DFT (PBEsol) gives AgBa₂LiP₂ in P6̄m2 a formation energy from the elements of -0.86 eV atom⁻¹.

DFT (r2SCAN) predicts that MnPtNi2N in P4/mmm (remark: doubtful) has a formation energy from the elements of -0.29 eV atom⁻¹.

optB88-vdW predicts that VNb₆TaSe₄ in I4mm (remark: doubtful: it includes the strain energy of another functional's geometry) has a formation energy from the elements of -0.49 eV atom⁻¹.

TM gives Al₃BN₂P₂ in P3m1 a formation energy from the elements of -0.65 eV atom⁻¹.